Crystal & System & Theory & Remark & Zinc-67 quadrupolar coupling C_Q [MHz] \\
\hline
amorphous phase of In-Ga-Zn-O with 2:1:1 cation stoichiometry & Zn atom (bonded to 4 O at 1.93 to 2.02 Å), quenched sample no. 5, free of defects & r2SCAN with semicore states & such values missed their lab check; a learned potential made the glass & -19.3 \\